DFT results

Formula & Functional & Remark & log10 of the forward reaction rate per site in s⁻¹ at unit coverages and 200 °C & log10 of the forward reaction rate per site in s⁻¹ at unit coverages and 300 °C & log10 of the forward reaction rate per site in s⁻¹ at unit coverages and 400 °C & log10 of the reverse rate constant in s⁻¹ at 300 °C, per site at unit coverages \\
\hline
reaction of adsorbed cyclo[CCHCHCHCHCH] with adsorbed O to adsorbed cyclo[CCCHCHCHCH] and OH on Mo(110) & harmonic transition-state theory on optB88-vdW//rev-vdW-DF2 & the same calculation in rev-vdW-DF2 missed its lab check on barriers & -2.7 & 0.2 & 2.2 & 5.1 \\
HCOOH* + O* -> HCOO* + OH* on Ru (10$\bar{1}$5) & harmonic transition-state theory on r²SCAN+rVV10//rev-vdW-DF2 & the same calculation in rev-vdW-DF2 missed its lab check on barriers; the barrier may be too low, as DFT didn't follow the whole path & 8.9 & 9.6 & 10.1 & 1.4 \\
RhCl(CO)$_2$* + Al* -> Rh(CO)$_2$* + AlCl* on Rh (211) & harmonic transition-state theory on r²SCAN+rVV10//rev-vdW-DF2 & the same calculation in rev-vdW-DF2 missed its lab check on barriers; a lower path, on which other bonds change too, may exist; the slab's lower magnetic state isn't used & 8.7 & 9.4 & 9.9 & 5.0 \\